We ran DFT-LDA on the copper indium bromide CuInBr4 (C2/m, monoclinic) (+2.4% biaxial strain parallel to (100), zero out-of-plane strain) and found that its computed Eg is 0.3 eV.

When the barium silver nitride BaAgN (C2/c, monoclinic) (uniaxially strained by +2.4% along [010]) is calculated with PBE0, the computed Eg is 1.9 eV.

When the gallium aluminum carbide GaAl2C (P6_3/mmc, hexagonal) is calculated with HSE06 hybrid DFT, the computed Eg is 0.0 eV.

In experiments on unstrained ZnIn2Se4 (defect chalcopyrite, I-4), the band gap is 1.82 eV (photoelectric). When the zinc indium selenide ZnIn2Se4 (R3m, rhombohedral) ((0001) in-plane biaxial strain of +3%) is calculated with DFT-LDA, the computed Eg is 0.0 eV.

When the cesium tin oxide Cs2SnO2 (P-1, triclinic) (using the Cs2PbO2 cell parameters) is calculated with optB88-vdW, the computed Eg is 1.6 eV.

We ran HISS on Mg4NiRhRu2Sb4 (I222) and found that its computed Eg is 0.0 eV.

When C5H8F4N2O (C2/c) (at 0.5 GPa) is calculated with DD-RSH-CAM, the computed Eg is 10.0 eV.

We ran r²SCAN+rVV10 on Mo2SSe3 (Pm, monoclinic) and found that its computed Eg is 0.0 eV.

When tetragonal CHN (at 2 GPa) is calculated with MS-PBEl, the computed Eg is 6.9 eV.

We ran GW (G₀W₀@r²SCAN) on COS (R3m, rhombohedral) (at 2 GPa) and found that its computed Eg is 8.0 eV.

We ran HSE06+D3 on AlGa3Te3Se (Cm, monoclinic) ((001) in-plane biaxial strain of +1%) and found that its computed Eg is 1.3 eV.

When Al6As5Sb (P3m1) is calculated with r2SCAN meta-GGA, the computed Eg is 0.9 eV.

When Pb4SnSe2Te3 (R-3m) (+1.5% biaxial strain in the (0001) plane) is calculated with DFT (PBEsol) (remark: doubtful: the gap is so narrow that the bands may be crossed or inverted), the computed Eg is 0.1 eV.

We ran TASK on CH6N4O4 (P2_1/c, monoclinic) and found that its computed Eg is 3.1 eV.

In experiments on ZnAl2Se4 (phase not stated), the band gap is 3.68 eV (single crystal, 10 K, direct, A exciton series limit, E||c, excitonic reflection spectra). We ran GW (G₀W₀@r²SCAN) on the zinc aluminum selenide ZnAl2Se4 (R-3m, rhombohedral) and found that its computed Eg is 2.2 eV.

When CoMnO2F2 (Cmmm) (on the lattice of CrMnO2F2) is calculated with HSE06 hybrid DFT (remark: doubtful), the computed Eg is 0.5 eV.